Simulation summary

With HISS, we obtain for a Pb substitutional on Ga in Zr<sub>2</sub>GaSb<sub>3</sub> [P-4m2, #115] (1 of 4 replaced) a density of states N(E) averaged over approximately E<sub>F</sub> ± 0.4 eV of 0.272 states/eV per atom.
Calculations on Zr<sub>6</sub>RuSe<sub>2</sub> [P-62m, #189] with PBEsol yield a density of states N(E) averaged over approximately E<sub>F</sub> ± 0.4 eV of 0.786 states/eV per atom, a G<sub>VRH</sub> of 60.61 GPa, a Hill-averaged Young's modulus of 157.8 GPa, an elastic stiffness constant C<sub>11</sub> of 205.4 GPa, an elastic stiffness constant C<sub>12</sub> of 87.36 GPa and an elastic stiffness constant C<sub>13</sub> of 104.2 GPa.